Q: What does transition-state theory on rev-vdW-DF2//r2SCAN+rVV10 give for H2 adsorbed on amorphous MoO3 with 4.1 OH per nm² (a model of molybdenum's native oxide), carrying the product of O-H* + MoO2(acac)2 → O-MoO2(acac)* + Hacac (1.46 nm² cell, gas at 10 Pa) (remark: not checked against measurements; one patch of a glass that a learned potential made; the precursor's own reaction is doubtful)?
A: The base-10 logarithm of the equilibrium fractional coverage of the intact adsorbate at 250 °C, without reactions is -7.1.

Q: What does transition-state theory on optB88-vdW//r2SCAN+rVV10 give for H2 adsorbed on amorphous Al2O3 with 7.2 OH per nm², carrying the product of O-H* + Ru(EtCp)(NC4H4) → O-Ru(EtCp)* + pyrrole (1.11 nm² cell, gas at 10 Pa) (remark: not checked against measurements; one patch of a glass that a learned potential made; the precursor's own reaction is doubtful; the reference surface relaxed to a lower form; the slab has a lower form)?
A: The base-10 logarithm of the equilibrium fractional coverage of the intact adsorbate at 250 °C, without reactions is -9.6.

Q: What does transition-state theory on r2SCAN+rVV10 give for H2 adsorbed on a full inhibitor layer of acetic acid (bound by AcOH → C2H3O2* + ½ H2; 7.2 per nm²) on pristine Pt(111) (10 Pa gas pressure, 1.67 nm² cell) (remark: this method missed its lab check on layers' densities and losses; a bond of the adsorbed molecule is much longer than in the gas)?
A: The base-10 logarithm of the equilibrium fractional coverage of the intact adsorbate at 250 °C, without reactions is -9.9.

Q: What does transition-state theory on HSE06-D3(BJ)//r2SCAN+rVV10 give for HfCl4 adsorbed on (0001) face of beta-Si3N4 with a mixed termination of 6.0 Cl and 6.0 NH per square nanometre (10 Pa gas pressure, 1.50 nm² cell) (remark: not checked against measurements)?
A: The base-10 logarithm of the equilibrium fractional coverage of the intact adsorbate at 250 °C, without reactions is -8.6.

Task: estimate the transition-state theory on r2SCAN+rVV10 result for bis(ethylcyclopentadienyl)ruthenium adsorbed on a full inhibitor layer of aniline (bound by aniline → C6H6N* + ½ H2; 2.7 per nm²), less one molecule per cell, on pristine W(110) (10 Pa gas pressure, 1.48 nm² cell) (remark: not checked against measurements; with estimated vibrations).
Answer: base-10 logarithm of the equilibrium fractional coverage of the intact adsorbate at 250 °C, without reactions -4.5

Task: estimate the transition-state theory on HSE06-D3(BJ)//r2SCAN+rVV10 result for RuO4 adsorbed on H/Si(110) (1 H on each first-layer Si) (10 Pa gas pressure, 1.25 nm² cell) (remark: not checked against measurements; a lower, reacted state exists; an electron probably moves on adsorption).
Answer: base-10 logarithm of the equilibrium fractional coverage of the intact adsorbate at 250 °C, without reactions -8.2

Task: estimate the transition-state theory on optB88-vdW//r2SCAN+rVV10 result for MoO2Cl2 adsorbed on a full inhibitor layer of butanethiol (bound by BuSH + OH* → C4H9S* + H2O; 5.8 per nm²), less one molecule per cell, on hexagonal-phase La2O3(0001) hydroxylated to 10.0 OH groups/nm² (10 Pa gas pressure, 1.20 nm² cell) (remark: not checked against measurements; the slab has a lower form; the surface has many forms, and lower ones may exist; with estimated vibrations).
Answer: base-10 logarithm of the equilibrium fractional coverage of the intact adsorbate at 400 °C, without reactions -8.1

Task: estimate the transition-state theory on rev-vdW-DF2//r2SCAN+rVV10 result for bis(ethylcyclopentadienyl)ruthenium adsorbed on a full inhibitor layer of iodoethane (bound by EtI → C2H5* + I*; 1.7 per nm²), less one molecule per cell, on pristine TiN(100) (10 Pa gas pressure, 1.78 nm² cell) (remark: not checked against measurements; with estimated vibrations).
Answer: base-10 logarithm of the equilibrium fractional coverage of the intact adsorbate at 250 °C, without reactions -2.3